Calculated properties

rutile TiO2 (space group P42/mnm), Co on Ti's site, net spin 2 μB at charge +1 and 1 μB at charge 0 / DFT-HSE06 (remark: one charge is never the lowest (negative U); the same atoms are lower as another defect; a real capture probably passes through an excited state; depends on the cell's size; such barriers missed their lab check, and real ones can be far lower) / classical capture barrier from the configuration-coordinate curves (electron capture at charge +1) 1.39 eV
bixbyite indium(III) oxide (space group Ia-3), v_In–F_O pair, In sublattice position coordinated by 6 O atoms, mean separation 2.19 Å, total spin magnetization 2 μB (charge state +2), 1 μB (charge state +1) / DFT-r2SCAN (remark: the same atoms are lower as another defect; one charge would lose its carrier to a band; from an extrapolated curve; such barriers missed their lab check, and real ones can be far lower) / classical capture barrier from the configuration-coordinate curves (electron capture at charge +2) 0.28 eV / Marcus capture barrier (electron capture at charge +2) 0.58 eV
4H-SiC (space group P63mc), Mg on Si's site next to interstitial H, on the quasi-cubic site of Si, net spin 2 μB at charge +1 and 1 μB at charge 0, in a metastable form at charge +1 / DFT-HSE06 (remark: such barriers missed their lab check, and real ones can be far lower) / classical capture barrier from the configuration-coordinate curves (hole capture at charge 0) 0.00 eV / Marcus capture barrier (hole capture at charge 0) 0.00 eV
hafnia (space group Pca2_1), point defect C_O, O sublattice position coordinated by 4 Hf atoms, mean separation 2.18 Å, total spin magnetization 0 μB (charge state +4), 1 μB (charge state +3), metastable state of the +3 defect / DD-r2SCAN (remark: it has rearranged away from the named sites; from an extrapolated curve; such barriers missed their lab check, and real ones can be far lower) / classical capture barrier from the configuration-coordinate curves (electron capture at charge +4) 0.17 eV
gallium(III) nitride, Zn_Ga–Li_Ga pair, M_tot = 2 μ_B at q = -1, M_tot = 1 μ_B at q = -2 / HISS (remark: the pair isn't bound at some charges; from an extrapolated curve; such barriers missed their lab check, and real ones can be far lower) / classical capture barrier from the configuration-coordinate curves (electron capture at charge -1) 0.81 eV / classical capture barrier from the configuration-coordinate curves (hole capture at charge -2) 0.18 eV
rhombohedral LaAlO3 (space group R-3c), Cu on Al's site, net spin 2 μB at charge 0 and 1 μB at charge -1 / DFT-r2SCAN (remark: from an extrapolated curve; such barriers missed their lab check, and real ones can be far lower) / classical capture barrier from the configuration-coordinate curves (electron capture at charge 0) 0.68 eV
hexagonal lanthana (space group P-3m1), point defect Cr_La, spin state with total moment 4 μB for defect charge -1 and 5 μB for defect charge -2, metastable form of the defect at charge -1 / HISS (remark: one charge is never the lowest (negative U); the spin is unsure; such barriers missed their lab check, and real ones can be far lower) / classical capture barrier from the configuration-coordinate curves (electron capture at charge -1) 0.03 eV / Marcus capture barrier (electron capture at charge -1) 0.05 eV
silicon, Si_i–B_Si pair, M_tot = 0 μ_B at q = +1, M_tot = 1 μ_B at q = 0 / HISS (remark: one charge is never the lowest (negative U); the carrier changes its orbital on the way; from an extrapolated curve; such barriers missed their lab check, and real ones can be far lower) / classical capture barrier from the configuration-coordinate curves (electron capture at charge +1) 0.13 eV / Marcus capture barrier (electron capture at charge +1) 0.07 eV / Marcus capture barrier (hole capture at charge 0) 0.03 eV
m-zirconium dioxide, point defect Au_Zr, M_tot = 0 μ_B at q = -1, M_tot = 1 μ_B at q = -2 / HISS (remark: such barriers missed their lab check, and real ones can be far lower) / classical capture barrier from the configuration-coordinate curves (electron capture at charge -1) 0.11 eV / Marcus capture barrier (electron capture at charge -1) 0.10 eV
beta-silicon nitride, Hf_Si–C_Si pair, M_tot = 0 μ_B at q = -2, M_tot = 1 μ_B at q = -3 / DFT-HSE06 (remark: it has rearranged away from the named sites; such barriers missed their lab check, and real ones can be far lower) / classical capture barrier from the configuration-coordinate curves (electron capture at charge -2) 0.02 eV / Marcus capture barrier (electron capture at charge -2) 0.01 eV
corundum (aluminum oxide), point defect Ni_i, M_tot = 1 μ_B at q = +1, M_tot = 0 μ_B at q = 0 / DD-r2SCAN (remark: one vibration describes it poorly; the carrier changes its orbital on the way; from an extrapolated curve; such barriers missed their lab check, and real ones can be far lower) / classical capture barrier from the configuration-coordinate curves (electron capture at charge +1) 0.01 eV
Si2N2O (space group Cmc21), vanadium (V, which isn't a vacancy) on Si's site, net spin 0 μB at charge +1 and 1 μB at charge 0 / DFT-HSE06 (remark: such barriers missed their lab check, and real ones can be far lower) / classical capture barrier from the configuration-coordinate curves (hole capture at charge 0) 0.16 eV / Marcus capture barrier (hole capture at charge 0) 0.14 eV
cadmium telluride, point defect Sb_Cd, M_tot = 0 μ_B at q = +1, M_tot = 1 μ_B at q = 0 / DFT-HSE06 (remark: one vibration describes it poorly; such barriers missed their lab check, and real ones can be far lower) / classical capture barrier from the configuration-coordinate curves (electron capture at charge +1) 0.13 eV
quartz-type germania, point defect N_O, M_tot = 1 μ_B at q = 0, M_tot = 0 μ_B at q = -1 / DFT-HSE06 (remark: such barriers missed their lab check, and real ones can be far lower) / classical capture barrier from the configuration-coordinate curves (electron capture at charge 0) 0.17 eV / Marcus capture barrier (electron capture at charge 0) 0.18 eV / classical capture barrier from the configuration-coordinate curves (hole capture at charge -1) 1.50 eV / Marcus capture barrier (hole capture at charge -1) 1.25 eV
IGZO (space group P2/m), O_i–Hf_In pair, ordered cation arrangement, at the In site with 6 O nearest neighbours, mean distance 2.19 Å, net magnetization 1 μB in charge state 0 and 0 μB in charge state -1 / DFT-r2SCAN (remark: one charge is never the lowest (negative U); from an extrapolated curve; such barriers missed their lab check, and real ones can be far lower) / classical capture barrier from the configuration-coordinate curves (hole capture at charge -1) 0.04 eV
HZO (space group Pc), v_Zr–v_O pair, 2Hf+1Zr-coordinated O site (mean 2.11 Å), net spin polarization 1 μB in the +1 charge state and 0 μB in the 0 charge state, 0 state taken in its metastable configuration / DFT-HSE06 (remark: the host also self-traps holes; such barriers missed their lab check, and real ones can be far lower) / classical capture barrier from the configuration-coordinate curves (hole capture at charge 0) 0.00 eV / Marcus capture barrier (hole capture at charge 0) 0.00 eV
antiferrodistortive STO, point defect Cu_Ti, M_tot = 0 μ_B at q = +1, M_tot = 1 μ_B at q = 0 / DFT-r2SCAN (remark: depends on the cell's size; may include a distortion of the host itself; such barriers missed their lab check, and real ones can be far lower) / classical capture barrier from the configuration-coordinate curves (electron capture at charge +1) 0.10 eV / Marcus capture barrier (electron capture at charge +1) 0.16 eV / classical capture barrier from the configuration-coordinate curves (hole capture at charge 0) 0.03 eV / Marcus capture barrier (hole capture at charge 0) 0.04 eV
aluminum nitride, v_Al–Mg_Al pair, M_tot = 2 μ_B at q = 0, M_tot = 3 μ_B at q = -1 / DD-r2SCAN (remark: the spin is unsure; may be a broken-symmetry spin state; the carrier changes its orbital on the way; such barriers missed their lab check, and real ones can be far lower) / classical capture barrier from the configuration-coordinate curves (hole capture at charge -1) 0.73 eV / Marcus capture barrier (hole capture at charge -1) 0.90 eV
α-quartz silicon dioxide (space group P3_221), H_i–Sn_Si pair, M_tot = 1 μ_B at q = 0, M_tot = 0 μ_B at q = -1 / DFT-HSE06 (remark: it has rearranged away from the named sites; the carrier changes its orbital on the way; such barriers missed their lab check, and real ones can be far lower) / classical capture barrier from the configuration-coordinate curves (electron capture at charge 0) 1.26 eV / Marcus capture barrier (electron capture at charge 0) 0.48 eV / Marcus capture barrier (hole capture at charge -1) 1.19 eV
c-boron nitride, point defect Co_B, M_tot = 1 μ_B at q = +1, M_tot = 2 μ_B at q = 0 / DFT-r2SCAN (remark: the carrier changes its orbital on the way; from an extrapolated curve; such barriers missed their lab check, and real ones can be far lower) / classical capture barrier from the configuration-coordinate curves (hole capture at charge 0) 0.20 eV
zinc-blende GaAs (space group F-43m), vacancy of Ga next to interstitial H, net spin 2 μB at charge 0 and 1 μB at charge -1 / DFT-HSE06 (remark: the spin is unsure; from an extrapolated curve; such barriers missed their lab check, and real ones can be far lower) / classical capture barrier from the configuration-coordinate curves (electron capture at charge 0) 2.45 eV / Marcus capture barrier (electron capture at charge 0) 1.72 eV / classical capture barrier from the configuration-coordinate curves (hole capture at charge -1) 0.00 eV / Marcus capture barrier (hole capture at charge -1) 0.00 eV
zinc(II) oxide, v_O–Ga_Zn pair, M_tot = 1 μ_B at q = +2, M_tot = 0 μ_B at q = +1 / HISS (remark: one charge is never the lowest (negative U); the pair isn't bound at some charges; such barriers missed their lab check, and real ones can be far lower) / classical capture barrier from the configuration-coordinate curves (electron capture at charge +2) 0.19 eV / Marcus capture barrier (electron capture at charge +2) 0.10 eV / classical capture barrier from the configuration-coordinate curves (hole capture at charge +1) 0.01 eV / Marcus capture barrier (hole capture at charge +1) 0.01 eV
C (space group Fd-3m), Be on C's site next to interstitial H, net spin 1 μB at charge 0 and 0 μB at charge -1 / DFT-HSE06 (remark: the carrier changes its orbital on the way; from an extrapolated curve; such barriers missed their lab check, and real ones can be far lower) / classical capture barrier from the configuration-coordinate curves (hole capture at charge -1) 0.32 eV
monoclinic gallium(III) oxide, O_i–H_i pair, spin state with total moment 1 μB for defect charge 0 and 0 μB for defect charge -1, metastable form of the defect at charge 0 / DFT-r2SCAN (remark: one charge is never the lowest (negative U); the host also self-traps holes; from an extrapolated curve; such barriers missed their lab check, and real ones can be far lower) / classical capture barrier from the configuration-coordinate curves (hole capture at charge -1) 0.00 eV
rutile SnO2 (space group P42/mnm), N on O's site, net spin 2 μB at charge +1 and 1 μB at charge 0 / DFT-HSE06 (remark: one charge is never the lowest (negative U); such barriers missed their lab check, and real ones can be far lower) / classical capture barrier from the configuration-coordinate curves (hole capture at charge 0) 0.12 eV